Q: What does LDA give for MgLi2SiS4 (I-42m)?
A: The energy of formation is -1.26 eV/atom.

Q: What does PET-MAD-S 1.6 (machine-learned potential) give for cubic PbCl<sub>3</sub> (Fm-3m, no. 225)?
A: The energy of formation is -0.96 eV/atom.

Q: What does PBEsol give for hexagonal SnPtCa (P-62m, no. 189)?
A: The energy of formation is -0.91 eV/atom.

Task: estimate the PBEsol result for triclinic NbZr<sub>3</sub>Hf (P-1, no. 2).
Answer: energy of formation 0.06 eV/atom

Task: estimate the r2SCAN result for tetragonal InAu<sub>3</sub>Sb<sub>2</sub> (I4/mmm, no. 139).
Answer: energy of formation -0.10 eV/atom

Task: estimate the MS2 result for tetragonal AlHgCdAgTe<sub>4</sub> (I-4, no. 82) (remark: doubtful: it includes the strain energy of another functional's geometry).
Answer: energy of formation -0.32 eV/atom

Task: estimate the r2SCAN result for tetragonal Pb<sub>2</sub>Fe (I4/mcm, no. 140).
Answer: energy of formation 0.27 eV/atom

Task: estimate the BEEF-vdW result for eulytine (bismuth orthosilicate).
Answer: energy of formation -2.09 eV/atom

Task: estimate the HSE06 result for LaMnSbO6 (P312).
Answer: energy of formation -2.21 eV/atom

Q: What does MACE-MPA-0 (machine-learned potential) give for Sc5SiS4 (I4/m)?
A: The energy of formation is -1.67 eV/atom.

As measured, ZnAs2 (P21/c) has a formation enthalpy of -7.6 kcal/mol (298 K).
Task: estimate the HSE06 result for monoclinic zinc diarsenide (P2<sub>1</sub>/c, no. 14).
Answer: energy of formation -0.24 eV/atom

Task: estimate the HSE06 result for trigonal ZnSrLiF<sub>6</sub> (P312, no. 149) (remark: doubtful: it includes the strain energy of another functional's geometry).
Answer: energy of formation -2.70 eV/atom

Q: What does PBEsol give for SrCaYO3 (C2/m)?
A: The energy of formation is -2.91 eV/atom.

Task: estimate the MACE-MPA-0 (machine-learned potential) result for monoclinic Ga<sub>5</sub>Zn<sub>2</sub>Ag<sub>4</sub> (C2/m, no. 12).
Answer: energy of formation -0.02 eV/atom

Task: estimate the HSE06 result for monoclinic In<sub>4</sub>AgCu<sub>3</sub>Te<sub>8</sub> (Cm, no. 8) (remark: doubtful: it includes the strain energy of another functional's geometry).
Answer: energy of formation -0.37 eV/atom

Task: estimate the HSE06 result for rhombohedral Cr<sub>6</sub>W<sub>7</sub> (R-3m, no. 166) (remark: doubtful: it includes the strain energy of another functional's geometry).
Answer: energy of formation 0.67 eV/atom